Formula	Symmetry	Case	Functional	Calculated band gap [eV]
RbLiCl2	P4/nmm	+1.6% uniaxial strain along [001]	LDA (VWN)	4.41
ordered ScZn0.75Mg0.25	R-3m	using the Sc4Zn3Al cell parameters	BLYP	0.00